First-principles data

With DFT (PBEsol), we obtain for SbFeO3 (R3c) (+1.5% shear strain between [11-20] and [0001]) (remark: doubtful) a calculated band gap Eg of 0.98 eV. Calculations on rhombohedral RuIrSi4 (R-3m) with DFT (PBE) yield an atomic volume of 15.3 Å^3/atom. With PBE+D3(BJ), we obtain for trigonal ordered SnS1.5Se0.5 (P3m1) (+1% biaxial strain in the (0001) plane, other dimensions held) a CBM effective mass of 0.36 m0. Calculations on monoclinic Ta2NbCN2 (Cm) (Cm order with 67% unlike pairs) with PET-OMat-S (machine-learned potential) yield an atomic volume of 11.8 Å^3/atom. With DFT (PBE), we obtain for trigonal ordered Ge1.5Si0.5C (P3m1) (at 3 GPa) an a-axis lattice constant of 3.096 Å, a unit-cell parameter c of 10.80 Å, a theoretical density of 4.999 g cm⁻³ and a mean nearest-neighbor separation of 2.019 Å. With DFT (PBE), we obtain for rhombohedral InScGaAlO6 (R3) a calculated minimum direct band gap of 2.802 eV. Calculations on SnSiO4 (P2) (+2% uniaxial strain along [010]) with rigid-ion Morse (force field) yield an atomic volume of 14.9 Å^3/atom. Calculations on trigonal HgBe3S3Se (P3m1) with WC yield a calculated minimum direct band gap of 1.196 eV.